Simulation summary

Q: What does hybrid DFT (HSE06) give for the H<sub>i</sub><sup>×</sup> defect in Sc<sub>7</sub>Hf<sub>2</sub> (space group P-31m, No. 162) (supercell of 27 atoms)?
A: The N(E) within ~0.4 eV of E<sub>F</sub> is 1.060 states/eV per atom.

Task: estimate the DFT-LDA result for a neutral Hf vacancy in a sheet of Hf2ZrTiTe8 (36-atom cell).
Answer: N(E) within ~0.4 eV of E<sub>F</sub> 0.432 states/eV per atom